Calculated properties

## monoclinic HfO2 (P21/c), point defect C_{i}, net spin 0 μB at charge +2 and 1 μB at charge +1
hybrid DFT (HSE06) results
ΔQ (+2/+1): 2.69 amu^½ Å
max. atomic displacement, +2/+1: 0.16 Å